Calculations on NaLiCa2SbP [Pm] with LDA (remark: doubtful: it includes the strain energy of another functional's geometry) yield a formation energy per atom of -0.86 eV atom⁻¹. With r2SCAN, we obtain for TiW5N6 [P-6m2, no. 187] a formation energy per atom of -0.49 eV atom⁻¹. With SevenNet-l3i5 (machine-learned potential), we obtain for CsNa5H4F2 [Cmmm] a formation energy per atom of -0.90 eV atom⁻¹. With r2SCAN, we obtain for ordered Cd0.25Hg0.75Se [P-43m, no. 215] a formation energy per atom of -0.36 eV atom⁻¹.